Within GGA-PBEsol, Co2Ni2GaHg3 in Fmmm (remark: doubtful: the cell and its end members may not have kept one structure) is found to have a formation energy referenced to the P4/mmm phases of CoNiGa₂ and CoNiHg₂ of 48.51 meV/atom.